First-principles data

With HSE06, we obtain for cubic Hg₂SiOF₆ (space group Fd3̄m, no. 227) a computed band gap of 2.92 eV.
With HSE06, we obtain for trigonal AlFe₃Mg₇Ag₇O₃F₂₇ (space group P3, no. 143) a computed band gap of 2.84 eV.
With r2SCAN+U, we obtain for monoclinic MoCuO₄ (space group C2/c, no. 15) a computed band gap of 2.19 eV.
Calculations on Zr6MnRu3Ga2O2 (space group R-3m) with r2SCAN yield a computed band gap of 0.00 eV.
Calculations on orthorhombic In₂SrBaSe₅ (space group Pna2₁, no. 33) with r2SCAN yield a computed band gap of 1.91 eV.
Calculations on orthorhombic WAl₂O₆ (space group Pbcn, no. 60) with r2SCAN yield a computed band gap of 2.96 eV.
Calculations on tetragonal CrCaSb (space group P4/nmm, no. 129) with HSE06 yield a computed band gap of 0.57 eV.
With r2SCAN, we obtain for rhombohedral Nb₈TaGe (space group R3̄m, no. 166) a computed band gap of 0.00 eV.